Simulation summary

monoclinic HfO2 in P21/c, #14, titanium interstitial, N↑ − N↓ equivalent to 0 μB at q = +4 and 1 μB at q = +3 | DD-r2SCAN | mass-weighted atomic displacement between the relaxed +4 and +3 charge states 3.79 amu^½ Å | maximum ionic displacement between the +4 and +3 charge states 0.30 angstrom